## Co2FeSi (Fm-3m), Re substituting for Si, 1 in 8
HSE06 hybrid DFT results
remark: doubtful: it includes the strain energy of another functional's geometry
ΔE_sub: 5.39 eV

## MgW₄Ir₅(110) (P4/mmm), film 7.9 angstroms in thickness
HSE06 hybrid DFT results
computed electronic band gap: 0.00 eV